{"formula": "the Si vacancy on Mo/Si-terminated A15 Mo3Si(211)", "case": "ideal cut, lowest-energy termination", "xc": "DFT-PBEsol", "remark": "the same calculation in r2SCAN missed its lab check on pure metals' adatoms; a lower path may exist; this ideal face wouldn't be stable in equilibrium", "migration barrier perpendicular to [01-1] [eV]": 2.12, "activation energy for diffusion perpendicular to [01-1] (formation + migration), stoichiometric crystal at 300 °C [eV]": 4.47}